Simulation summary

orthorhombic TlSrCl3 (Cmcm); r2SCAN+rVV10; formation energy from the elements: -2.21 eV atom⁻¹
monoclinic Ba2Sr5Ca5 (C2/m); r2SCAN; formation energy from the elements: 0.03 eV atom⁻¹
monoclinic TlCu2PdBr8 (P2/m); r2SCAN+rVV10; formation energy from the elements: -0.42 eV atom⁻¹
orthorhombic Ti4Fe3Co (Pmmm); r2SCAN; formation energy from the elements: -0.27 eV atom⁻¹
triclinic (H3O)AsF6 (P-1); r2SCAN+rVV10; formation energy from the elements: -1.93 eV atom⁻¹
triclinic FePoBr6 (P-1); r2SCAN+U+rVV10; formation energy from the elements: -0.60 eV atom⁻¹
monoclinic KLaRhO3 (C2/m); r2SCAN; formation energy from the elements: -2.18 eV atom⁻¹
hexagonal AgNi2AuO4 (P-6m2); r2SCAN+U; formation energy from the elements: -0.76 eV atom⁻¹
monoclinic Cs2TiF7 (C2/c); r2SCAN; formation energy from the elements: -3.11 eV atom⁻¹
Sr2Pd5Zn5 (Pmmm); r2SCAN; formation energy from the elements: -0.59 eV atom⁻¹
rhombohedral BaMg2Ag2Ga2 (R-3m); r2SCAN; formation energy from the elements: -0.29 eV atom⁻¹
monoclinic Hf2IrGa (P2_1/m); r2SCAN; formation energy from the elements: -0.82 eV atom⁻¹
tetragonal TiTa5Mo4 (P4/mmm); r2SCAN; formation energy from the elements: -0.14 eV atom⁻¹
K3Ba2NpSe6 (C2/m); r2SCAN+rVV10; formation energy from the elements: -1.76 eV atom⁻¹
monoclinic C12H19N3O3 (P2_1); r2SCAN+rVV10; formation energy from the elements: -0.31 eV atom⁻¹
tetragonal TiMnCo2Ir2In2 (P-4m2); r2SCAN; formation energy from the elements: -0.35 eV atom⁻¹